Within LDA, LiO (space group Pnma) (remark: doubtful: it includes the strain energy of another functional's geometry) is found to have a ΔE relative to C2/m of -15.21 meV/atom.